Simulation summary

## the reaction SiBr2Cl2* → SiBrCl2* + Br* on Si-terminated tetragonal MoSi2(112)
harmonic transition-state theory on RPBE//rev-vdW-DF2 results
remark: the reactant is unbound in this method, so this means little
log10 k_f(200 °C) in s⁻¹: 5.4
log10 k_f(300 °C) in s⁻¹: 6.7
log10 k_f(400 °C) in s⁻¹: 7.5

## reaction Ru(C6H6)* → Ru(cyclo[CCHCHCHCHCH])* + H* on Ru(10-15)
harmonic transition-state theory on optB88-vdW//rev-vdW-DF2 results
remark: the same calculation in rev-vdW-DF2 missed its lab check on barriers; the barrier may be too low, as DFT didn't follow the whole path
log10 k_f(200 °C) in s⁻¹: 4.0
log10 k_f(300 °C) in s⁻¹: 5.5
log10 k_f(400 °C) in s⁻¹: 6.7
base-10 logarithm of the per-site reverse rate constant in s⁻¹ at 300 °C and unit coverages: 5.3

## surface step Mo(CH2CHCHCH2)* + O* → Mo* + CH2CHCH(CH2)O* on a Mo(110) surface
harmonic transition-state theory on RPBE//rev-vdW-DF2 results
remark: the path may rise further; a much lower path may exist; only an estimate, as no saddle converged
200 °C forward rate constant per site at unit coverages, log10(k/s⁻¹): -19.0
300 °C forward rate constant per site at unit coverages, log10(k/s⁻¹): -13.4
400 °C forward rate constant per site at unit coverages, log10(k/s⁻¹): -9.5
base-10 logarithm of the per-site reverse rate constant in s⁻¹ at 300 °C and unit coverages: 4.0

## fragmentation of adsorbed CHOH into CH and OH adspecies on Si-terminated NbSi2(10-12)
harmonic transition-state theory on optB88-vdW//rev-vdW-DF2 results
remark: the same calculation in rev-vdW-DF2 missed its lab check on barriers; the surface itself rearranges
log10 k_f(200 °C) in s⁻¹: 7.5
log10 k_f(300 °C) in s⁻¹: 8.5
log10 k_f(400 °C) in s⁻¹: 9.3

## CH2CH(CH2)O(a) → CH2CHCH2(a) + O(a) on the Ir(211) facet
harmonic transition-state theory on optB88-vdW//rev-vdW-DF2 results
remark: the same calculation in rev-vdW-DF2 missed its lab check on barriers
log10 k_f(200 °C) in s⁻¹: 6.3
log10 k_f(300 °C) in s⁻¹: 7.6
log10 k_f(400 °C) in s⁻¹: 8.5
base-10 logarithm of the per-site reverse rate constant in s⁻¹ at 300 °C and unit coverages: -6.3

## Rh(cyclo[CCHCHCHCH])(cod)* dissociation on Rh(111) (yielding Rh(cod)* + cyclo[CCHCHCHCH]*), cod: 1,5-cyclooctadiene
harmonic transition-state theory on optB88-vdW//rev-vdW-DF2 results
remark: the same calculation in rev-vdW-DF2 missed its lab check on barriers
log10 k_f(200 °C) in s⁻¹: 6.2
log10 k_f(300 °C) in s⁻¹: 7.4
log10 k_f(400 °C) in s⁻¹: 8.3
base-10 logarithm of the per-site reverse rate constant in s⁻¹ at 300 °C and unit coverages: 11.4

## CH2C(N)CH2O(a) → CH2C(N)CHO(a) + H(a) on the Cu(111) facet
harmonic transition-state theory on rev-vdW-DF2 results
remark: this method missed its lab check on barriers
log10 k_f(200 °C) in s⁻¹: 4.6
log10 k_f(300 °C) in s⁻¹: 6.1
log10 k_f(400 °C) in s⁻¹: 7.2
base-10 logarithm of the per-site reverse rate constant in s⁻¹ at 300 °C and unit coverages: 4.7

## decomposition of adsorbed CCC to adsorbed C2 and adsorbed atomic carbon on Al-terminated RuAl(100)
harmonic transition-state theory on rev-vdW-DF2 results
remark: this method missed its lab check on barriers
log10 k_f(200 °C) in s⁻¹: -0.7
log10 k_f(300 °C) in s⁻¹: 1.7
log10 k_f(400 °C) in s⁻¹: 3.4
base-10 logarithm of the per-site reverse rate constant in s⁻¹ at 300 °C and unit coverages: 1.9

## reaction AlH(N(CH3)3)* → Al(N(CH3)3)* + H* on Al-terminated Al3Ta(110)
harmonic transition-state theory on r²SCAN+rVV10//rev-vdW-DF2 results
remark: the same calculation in rev-vdW-DF2 missed its lab check on barriers; the saddle has no imaginary mode on a rigid slab
log10 k_f(200 °C) in s⁻¹: 6.9
log10 k_f(300 °C) in s⁻¹: 7.9
log10 k_f(400 °C) in s⁻¹: 8.7
base-10 logarithm of the per-site reverse rate constant in s⁻¹ at 300 °C and unit coverages: 11.9

## the reaction Ni(tmeda)Cl* + AlH(CH3)2Cl* → Ni(tmeda)(CH3)Cl* + AlH(CH3)Cl* on Al/Ni-terminated NiAl(110), tmeda: tetramethylethylenediamine
harmonic transition-state theory on RPBE//rev-vdW-DF2 results
remark: only an estimate, as no saddle converged; further bonds break past the saddle
200 °C forward rate constant per site at unit coverages, log10(k/s⁻¹): -4.0
300 °C forward rate constant per site at unit coverages, log10(k/s⁻¹): -1.0
400 °C forward rate constant per site at unit coverages, log10(k/s⁻¹): 1.1

## reaction Ta((CH3)3CN)(N(CH3)2)2* → Ta(N(CH3)2)2* + (CH3)3CN* on Si-terminated TaSi2(10-12)
harmonic transition-state theory on rev-vdW-DF2 results
remark: this method missed its lab check on barriers
log10 k_f(200 °C) in s⁻¹: -1.6
log10 k_f(300 °C) in s⁻¹: 0.9
log10 k_f(400 °C) in s⁻¹: 2.7
base-10 logarithm of the per-site reverse rate constant in s⁻¹ at 300 °C and unit coverages: -1.9

## loss of a C atom from CCCC* to the Al/Rh-terminated RhAl(110) surface, leaving CCC* + C*
harmonic transition-state theory on r²SCAN+rVV10//rev-vdW-DF2 results
remark: the same calculation in rev-vdW-DF2 missed its lab check on barriers
log10 k_f(200 °C) in s⁻¹: -13.5
log10 k_f(300 °C) in s⁻¹: -8.9
log10 k_f(400 °C) in s⁻¹: -5.7
base-10 logarithm of the per-site reverse rate constant in s⁻¹ at 300 °C and unit coverages: 4.3

## SiH2OH(ads) → SiH2(ads) + OH(ads) on W(110)
harmonic transition-state theory on r²SCAN+rVV10//rev-vdW-DF2 results
remark: the same calculation in rev-vdW-DF2 missed its lab check on barriers
log10 k_f(200 °C) in s⁻¹: 5.0
log10 k_f(300 °C) in s⁻¹: 6.3
log10 k_f(400 °C) in s⁻¹: 7.2
base-10 logarithm of the per-site reverse rate constant in s⁻¹ at 300 °C and unit coverages: 4.1

## reaction Ti(CH3CH(CH3)O)2(NH)* → Ti(CH3CH(CH3)O)(NH)* + CH3CH(CH3)O* on N/Ti-terminated TiN(100)
harmonic transition-state theory on RPBE//rev-vdW-DF2 results
log10 k_f(200 °C) in s⁻¹: -5.6
log10 k_f(300 °C) in s⁻¹: -2.4
log10 k_f(400 °C) in s⁻¹: -0.2
base-10 logarithm of the per-site reverse rate constant in s⁻¹ at 300 °C and unit coverages: 5.4

## the reaction Pt(CH2)* → Pt* + CH2* on Si-terminated PtSi(011) (axes b < a < c)
harmonic transition-state theory on rev-vdW-DF2 results
remark: this method missed its lab check on barriers; the saddle has no imaginary mode on a rigid slab
log10 k_f(200 °C) in s⁻¹: 7.0
log10 k_f(300 °C) in s⁻¹: 7.9
log10 k_f(400 °C) in s⁻¹: 8.6
base-10 logarithm of the per-site reverse rate constant in s⁻¹ at 300 °C and unit coverages: 10.8

## fragmentation of adsorbed CH2CHN(CH2)CH2 into CH2CHNCH2 and CH2 adspecies on Si-terminated NiSi2(111)
harmonic transition-state theory on rev-vdW-DF2 results
remark: this method missed its lab check on barriers
log10 k_f(200 °C) in s⁻¹: -0.6
log10 k_f(300 °C) in s⁻¹: 1.9
log10 k_f(400 °C) in s⁻¹: 3.7
base-10 logarithm of the per-site reverse rate constant in s⁻¹ at 300 °C and unit coverages: 5.4

## surface reaction CH3CH2CH2C_ads → CH3CH2CHC_ads + H_ads on CoSi(100), Co/Si termination
harmonic transition-state theory on optB88-vdW//rev-vdW-DF2 results
remark: the same calculation in rev-vdW-DF2 missed its lab check on barriers
log10 k_f(200 °C) in s⁻¹: 6.2
log10 k_f(300 °C) in s⁻¹: 7.5
log10 k_f(400 °C) in s⁻¹: 8.5
base-10 logarithm of the per-site reverse rate constant in s⁻¹ at 300 °C and unit coverages: 9.5

## the reaction Al(CH3)2ClF* → Al(CH3)2F* + Cl* on Al-terminated γ-TiAl(110)
harmonic transition-state theory on optB88-vdW//rev-vdW-DF2 results
remark: the same calculation in rev-vdW-DF2 missed its lab check on barriers
log10 k_f(200 °C) in s⁻¹: 7.0
log10 k_f(300 °C) in s⁻¹: 7.9
log10 k_f(400 °C) in s⁻¹: 8.6
base-10 logarithm of the per-site reverse rate constant in s⁻¹ at 300 °C and unit coverages: 11.4

## reaction AlH(CH3)2* → AlH(CH3)* + CH3* on Al-terminated θ-CuAl2(001) precovered with 15.7 Al per nm², 1.46 nm² cell
harmonic transition-state theory on r²SCAN+rVV10//rev-vdW-DF2 results
remark: the same calculation in rev-vdW-DF2 missed its lab check on clean surfaces' barriers
log10 k_f(200 °C) in s⁻¹: 8.5
log10 k_f(300 °C) in s⁻¹: 9.1
log10 k_f(400 °C) in s⁻¹: 9.5
base-10 logarithm of the per-site reverse rate constant in s⁻¹ at 300 °C and unit coverages: 7.1
log10 of the reactive sticking probability at 300 °C: 0.0

## CH2CCHC(CH2)O_ad → CH2C(O)CHCCH_ad + H_ad on the (010) facet of ScSi terminated by both Sc and Si (axis lengths c < a < b)
harmonic transition-state theory on RPBE//rev-vdW-DF2 results
log10 k_f(200 °C) in s⁻¹: -0.5
log10 k_f(300 °C) in s⁻¹: 1.8
log10 k_f(400 °C) in s⁻¹: 3.4
base-10 logarithm of the per-site reverse rate constant in s⁻¹ at 300 °C and unit coverages: 3.4

## elementary reaction Ta(NH)Br* + H* → Ta(NH)* + HBr* on ε-TaN(10-11) with N termination
harmonic transition-state theory on rev-vdW-DF2 results
remark: this method missed its lab check on barriers; only an estimate, as no saddle converged
200 °C forward rate constant per site at unit coverages, log10(k/s⁻¹): -16.8
300 °C forward rate constant per site at unit coverages, log10(k/s⁻¹): -11.4
400 °C forward rate constant per site at unit coverages, log10(k/s⁻¹): -7.5

## the reaction CH3I* → CH3* + I* on Si-terminated IrSi(011) (axes b < a < c)
harmonic transition-state theory on optB88-vdW//rev-vdW-DF2 results
remark: the same calculation in rev-vdW-DF2 missed its lab check on barriers
log10 k_f(200 °C) in s⁻¹: 6.6
log10 k_f(300 °C) in s⁻¹: 7.6
log10 k_f(400 °C) in s⁻¹: 8.3
base-10 logarithm of the per-site reverse rate constant in s⁻¹ at 300 °C and unit coverages: -6.9
log10 of the reactive sticking probability at 300 °C: -2.2

## CH3CCH3* → CH3CCH2* + H* on the Si/Ti-terminated C54-TiSi2(131) surface (lattice parameters a < b < c)
harmonic transition-state theory on RPBE//rev-vdW-DF2 results
log10 k_f(200 °C) in s⁻¹: 9.1
log10 k_f(300 °C) in s⁻¹: 9.8
log10 k_f(400 °C) in s⁻¹: 10.3
base-10 logarithm of the per-site reverse rate constant in s⁻¹ at 300 °C and unit coverages: 10.8

## loss of one H atom from adsorbed CH3N(CH3)CH2CH2NCH3 to the surface, forming CH3N(CH3)CH2CH2NCH2* and H*, on Si-terminated CoSi2(111)
harmonic transition-state theory on RPBE//rev-vdW-DF2 results
log10 k_f(200 °C) in s⁻¹: 1.5
log10 k_f(300 °C) in s⁻¹: 3.6
log10 k_f(400 °C) in s⁻¹: 5.1
base-10 logarithm of the per-site reverse rate constant in s⁻¹ at 300 °C and unit coverages: 6.7